First-principles data

bixbyite In$_{2}$O$_{3}$ (Ia$\bar{3}$, No. 206), Si-O pair (Si$_{\mathrm{In}}$–O$_{\mathrm{i}}$), charge -1, C1 symmetry
functional: r2SCAN meta-GGA
remark: further local modes may be missing
mean distance from Si to 4 O neighbours (for the defect's Si): 1.643 Å
net spin moment: 0 μB

OZn, Li-Si pair (Li$_{\mathrm{Zn}}$–Si$_{\mathrm{Zn}}$), charge +1, Cs symmetry
functional: RPBE at r2SCAN's lattice
remark: further local modes may be missing
mean distance from Si to 4 O neighbours (for the defect's Si): 1.667 Å
mean distance from Li to 3 O neighbours (for the defect's Li): 1.903 Å

α-quartz GeO$_{2}$, substitutional Si on the Ge site, charge 0, C2 symmetry
functional: RPBE at r2SCAN's lattice
mean distance from Si to 4 O neighbours (for the defect's Si): 1.643 Å

cubic O$_{3}$Y$_{2}$ (Ia$\bar{3}$, No. 206), Al-Si pair (Al$_{\mathrm{Y}}$–Si$_{\mathrm{Y}}$), charge +1, C1 symmetry
functional: PBEsol at r2SCAN's lattice
mean distance from Si to 4 O neighbours (for the defect's Si): 1.694 Å
mean distance from Al to 2 O neighbours (for the defect's Al): 1.858 Å